Simulation summary

O interstitial near the o-Hf0.5Zr0.5O2(100)/a-SiO2 interface, in a-SiO2, 1.3 Å from interface 1, nearest neighbours 1 O + 1 Si (q = 0) and 1 Hf + 1 Si (q = -2)
functional: HISS
remark: one site in one model; the same calculation in HSE06 missed its lab check
ε(0/-2) above the valence band of orthorhombic-phase Hf0.5Zr0.5O2: 2.82 eV

a-InGaO (In:Ga = 2:1), In atom (neighbours O at 2.04, 2.13, 2.24, 2.27 and 2.30 Å; H at 1.84 Å; nearest metal In at 3.18 Å; 1.84 Å from the defect) at interstitial H (charge -1; as H on metal; nearest metals In at 1.8 Å, In at 2.0 Å, Ga at 2.7 Å, In at 3.5 Å and In at 3.6 Å)
functional: LAK on r²SCAN geometries
remark: such values missed their lab check, which had only other elements; a learned potential made the glass; usually not the lowest form at this charge; includes a lasting rearrangement of the glass
¹¹⁵In nuclear quadrupole coupling constant (C_Q): -263 MHz
asymmetry parameter of the nuclear quadrupole interaction: 0.78

Si(100)-(2×1) in the aligned arrangement of NH2 and H, one of each per dimer, the NH2 all on the same side of the row, recoil ejection of Si from the surface, θ = 0° kick along the outward normal to Si, 13.48 eV, anchored by 4 Si-Si bonds, 3.49 Å below the highest atom, 1.18 nm² cell, 0 K, single trajectory
functional: r²SCAN molecular dynamics
local magnetic moment in the atomic spheres of the Si at 5.71 fs: 0.00 Bohr magnetons
local magnetic moment in the atomic spheres of the Si at 12.06 fs: 0.00 Bohr magnetons
local magnetic moment in the atomic spheres of the Si at 18.11 fs: 0.00 Bohr magnetons
local magnetic moment in the atomic spheres of the Si at 26.26 fs: 0.00 Bohr magnetons
local magnetic moment in the atomic spheres of the Si at 34.95 fs: 0.03 Bohr magnetons
local magnetic moment in the atomic spheres of the Si at 45.81 fs: 0.25 Bohr magnetons

initially clean Mo(110) surface with N at a coverage of 14.3 × 10¹⁴ cm⁻², recoil ejection of N from the surface, outermost N atom with 2 N-Mo bonds to the surface, recoil along the outward surface normal, 0.84 nm² cell, 0 K
functional: r²SCAN
remark: this method missed its lab check on differences between elements' cohesive energies
unrelaxed removal energy of neutral N (all atoms fixed): 6.84 eV

cubic Y2O3, substitutional Si on the Y site complexed with an O-site vacancy (Si_Y–V_O), charge +2, spin 1/2, on the Y site with 6 O at a mean 2.28 Å, about C1 symmetry, nucleus: Y with 5 O at 2.19 to 2.46 Å, with the most spin
functional: HSE
atomic spin population (Voronoi partitioning): 0.233 electrons
s-orbital spin population in the atom's PAW sphere: 0.017 electrons
p-orbital spin population in the atom's PAW sphere: 0.043 electrons
Nd↑ − Nd↓ in the atom's PAW sphere: 0.056 electrons
f-orbital spin population in the atom's PAW sphere: 0.003 electrons

Ru(tmm)(CO)3 adsorbed on Al-terminated RuAl(100) precovered with 14.9 Al per nm², 1.61 nm² cell, tmm: trimethylenemethane
functional: RPBE//rev-vdW-DF2
remark: the same calculation in rev-vdW-DF2 missed its lab check on clean surfaces; the surface itself rearranges; an adsorbed state may be short-lived; the layer is metastable
binding energy to the surface (negative if bound): 0.44 eV

perovskite CaTiO3 with 4 Ca replaced by Nd and 4 Ti by Al in a supercell of 8 formula units, one SQS realization, zero-stress geometry, s.g. P1, a ≤ b ≤ c in pseudocubic notation
functional: GGA-PBEsol
remark: not checked against measurements
lattice parameter a: 3.773 angstrom
lattice constant b: 3.786 angstrom
lattice parameter c: 3.791 angstrom
formula-unit volume: 54.17 Å^3

Ge_Ir in a-Ir45Ta55, site-averaged
functional: r²SCAN
remark: this method missed its lab check; a learned potential made the glass; only 2 sites gave a value; sites were chosen for an easy hop of the host's atom
ΔEa vs Ir self-diffusion, vacancy hop (barrier difference − binding): -0.57 eV